DFT results

At the DFT-r2SCAN level, the (100) surface plane of CrAl4 (I4/m, tetragonal) (9.7 Å film) (remark: doubtful) shows a specific surface energy of 1.50 J/m2.
According to PET-MAD-S 1.6 (machine-learned potential), the (100) surface of BaAuAgGe2 (I-4m2) (4.6 Å film) has a specific surface energy of 0.76 J/m2.
At the DFT-PBEsol level, the (110) surface plane of Co4Pt3Pd2Ni (P4/mmm, tetragonal) (5.6 Å film) shows a specific surface energy of 2.45 J/m2.
According to DFT-r2SCAN, the (110) surface plane of Hf5CN4 (I4/mmm, tetragonal) (9.0 Å film) has a specific surface energy of 1.66 J/m2.
At the DFT-HSE06 level, the (110) surface of chalcopyrite CuBSe2 (I-42d) (9.3 Å film) shows a specific surface energy of 0.25 J/m2.
According to DFT-r2SCAN, the (001) surface plane of YMoN3 (C2/c, monoclinic) (5.8 Å film) has a specific surface energy of 1.33 J/m2.
According to DFT (LDA), the (010) surface plane of Ba2CaUO6 (P21/c, monoclinic) (9.1 Å film) has a specific surface energy of 1.26 J/m2.
According to BEEF-vdW, the (110) surface of Ti3TaNb (C2/m) (12.8 Å film) (remark: doubtful: it includes the strain energy of another functional's geometry) has a specific surface energy of 2.16 J/m2.